| Crystal | System | Functional | Remark | Result |
|---|---|---|---|---|
| reaction Ru(CH2CHCH2)2(cod)* → Ru(cyclo[CCH2CH2CHCHCH2CH2CH])(CH2CHCH2)2* + H* on Ru(0001) precovered with 7.5 O per nm² | 1.59 nm² cell, cod: 1,5-cyclooctadiene | harmonic transition-state theory on rev-vdW-DF2 | this method missed its lab check on clean surfaces' barriers; the barrier may be too high, as the path starts above the reactants' lowest state; may be too fast, as any rise to the separated fragments isn't counted | log10 of the forward rate constant in s⁻¹ (200 °C) -0.1; log10 of the forward rate constant in s⁻¹ (300 °C) 2.1; log10 of the forward rate constant in s⁻¹ (400 °C) 3.7 |
| reaction Rh(acac)(cod)* → Rh(acac)* + cod* on Rh(111) precovered with 10.2 H per nm² | 1.57 nm² cell, acac: acetylacetonate, cod: 1,5-cyclooctadiene | harmonic transition-state theory on rev-vdW-DF2 | this method missed its lab check on clean surfaces' barriers; only an estimate, as no saddle converged; may be too fast, as any rise to the separated fragments isn't counted | log10 of the forward rate constant in s⁻¹ (200 °C) -4.3; log10 of the forward rate constant in s⁻¹ (300 °C) -0.7; log10 of the forward rate constant in s⁻¹ (400 °C) 1.8; log10 of the reaction probability per collision from the gas (300 °C, if the layer doesn't block it) -0.8 |
| the reaction Mo(CO)6* → Mo(CO)5* + CO* on Si-terminated Mo5Si3(110) | - | harmonic transition-state theory on rev-vdW-DF2 | this method missed its lab check on barriers | log10 of the forward rate constant in s⁻¹ (200 °C) 6.2; log10 of the forward rate constant in s⁻¹ (300 °C) 7.2; log10 of the forward rate constant in s⁻¹ (400 °C) 7.8; log10 of the reaction probability per collision from the gas (300 °C) -6.4 |
| reaction AlCl3* → AlCl2* + Cl* on Al-terminated θ-CuAl2(001) precovered with 2.2 hfac per nm² | 1.83 nm² cell, hfac: hexafluoroacetylacetonate | harmonic transition-state theory on rev-vdW-DF2 | this method missed its lab check on clean surfaces' barriers; the layer rearranges into a lower form than its reference; the surface itself rearranges; counts from the reactant's rearranged layer; the search may have missed a lower arrangement of the layer; may be too fast, as any rise to the separated fragments isn't counted | log10 of the forward rate constant in s⁻¹ (200 °C) 9.1; log10 of the forward rate constant in s⁻¹ (300 °C) 9.8; log10 of the forward rate constant in s⁻¹ (400 °C) 10.2 |
| the reaction CH3OH* → CH3O* + H* on Si-terminated HfSi(210) (axes b < c < a) | - | harmonic transition-state theory on optB88-vdW//rev-vdW-DF2 | the same calculation in rev-vdW-DF2 missed its lab check on barriers | log10 of the forward rate constant in s⁻¹ (200 °C) 8.8; log10 of the forward rate constant in s⁻¹ (300 °C) 9.5; log10 of the forward rate constant in s⁻¹ (400 °C) 10.0; log10 of the backward rate constant in s⁻¹ (300 °C, per site at unit coverages) 2.2; log10 of the reaction probability per collision from the gas (300 °C) 0.0 |
| reaction Ni(tmeda)Cl2* + H* → Ni(tmeda)Cl* + HCl* on Al-terminated Ni2Al3(10-11) | tmeda: tetramethylethylenediamine | harmonic transition-state theory on r2SCAN+rVV10//rev-vdW-DF2 | the same calculation in rev-vdW-DF2 missed its lab check on barriers; the path may rise further; only an estimate, as no saddle converged | log10 of the forward rate constant in s⁻¹ (200 °C, per site at unit coverages) -19.2; log10 of the forward rate constant in s⁻¹ (300 °C, per site at unit coverages) -13.2; log10 of the forward rate constant in s⁻¹ (400 °C, per site at unit coverages) -9.1; log10 of the backward rate constant in s⁻¹ (300 °C, per site at unit coverages) 0.8 |
| reaction BF* + H* → HF* + B* on Ir(100) | - | harmonic transition-state theory on RPBE//rev-vdW-DF2 | - | log10 of the forward rate constant in s⁻¹ (200 °C, per site at unit coverages) -7.7; log10 of the forward rate constant in s⁻¹ (300 °C, per site at unit coverages) -4.1; log10 of the forward rate constant in s⁻¹ (400 °C, per site at unit coverages) -1.5; log10 of the backward rate constant in s⁻¹ (300 °C, per site at unit coverages) 6.9 |
| CH2CNH(ads) → CH2CN(ads) + H(ads) on CoSi2(110) with mixed Co/Si termination | - | harmonic transition-state theory on rev-vdW-DF2 | this method missed its lab check on barriers | log10 of the forward rate constant in s⁻¹ (200 °C) 1.8; log10 of the forward rate constant in s⁻¹ (300 °C) 3.8; log10 of the forward rate constant in s⁻¹ (400 °C) 5.2; log10 of the backward rate constant in s⁻¹ (300 °C, per site at unit coverages) 7.7; log10 of the reaction probability per collision from the gas (300 °C) 0.0 |
| CH3CH2OH* dissociation to CH2CH2OH* and H* on the PhEt-covered Mo(110) surface (1.7 PhEt/nm²) | 1.75 nm² cell, PhEt: ethylbenzene | harmonic transition-state theory on rev-vdW-DF2 | this method missed its lab check on clean surfaces' barriers; the search may have missed a lower arrangement of the layer | log10 of the forward rate constant in s⁻¹ (200 °C) 5.8; log10 of the forward rate constant in s⁻¹ (300 °C) 6.9; log10 of the forward rate constant in s⁻¹ (400 °C) 7.6; log10 of the backward rate constant in s⁻¹ (300 °C, per site at unit coverages) 2.5 |
| cyclo[C(CH2CH3)(SiCl2)CHCHCHCH](ads) → EtCp(ads) + SiCl2(ads) on NiSi(010) with Ni/Si termination (b < a < c setting) | - | harmonic transition-state theory on r2SCAN+rVV10//rev-vdW-DF2 | the same calculation in rev-vdW-DF2 missed its lab check on barriers | log10 of the forward rate constant in s⁻¹ (200 °C) 0.8; log10 of the forward rate constant in s⁻¹ (300 °C) 3.0; log10 of the forward rate constant in s⁻¹ (400 °C) 4.5; log10 of the backward rate constant in s⁻¹ (300 °C, per site at unit coverages) -2.0 |
| reaction NH* + O* → OH* + N* on Al/Cu-terminated η2-CuAl(001) (axes b < c < a) | - | harmonic transition-state theory on optB88-vdW//rev-vdW-DF2 | the same calculation in rev-vdW-DF2 missed its lab check on barriers | log10 of the forward rate constant in s⁻¹ (200 °C, per site at unit coverages) -3.0; log10 of the forward rate constant in s⁻¹ (300 °C, per site at unit coverages) -0.3; log10 of the forward rate constant in s⁻¹ (400 °C, per site at unit coverages) 1.6; log10 of the backward rate constant in s⁻¹ (300 °C, per site at unit coverages) 5.9 |
| conversion of Ru(cyclo[CH2CHCHCHCHCH])* to Ru* and cyclo[CH2CHCHCHCHCH]* on RuAl(110) with both Al and Ru in the terminating layer | - | harmonic transition-state theory on r2SCAN+rVV10//rev-vdW-DF2 | the same calculation in rev-vdW-DF2 missed its lab check on barriers; an adsorbate's ring lies on the surface, and has nearly left its metal; DFT didn't follow the whole path; the slab's lower magnetic state isn't used; further bonds break past the saddle | log10 of the forward rate constant in s⁻¹ (200 °C) 0.4; log10 of the forward rate constant in s⁻¹ (300 °C) 2.7; log10 of the forward rate constant in s⁻¹ (400 °C) 4.3 |
| Si3H8(ads) → SiH3SiH2SiH2(ads) + H(ads) on NiSi2(111) (Si termination, Cl precoverage 8.7 nm⁻²) | A = 1.15 nm² | harmonic transition-state theory on RPBE//rev-vdW-DF2 | the surface itself rearranges; the layer rearranges into a higher form than its reference, and a lower one may exist; the reactant is unbound in this method, so this means little | log10 of the forward rate constant in s⁻¹ (200 °C) -14.4; log10 of the forward rate constant in s⁻¹ (300 °C) -9.8; log10 of the forward rate constant in s⁻¹ (400 °C) -6.6 |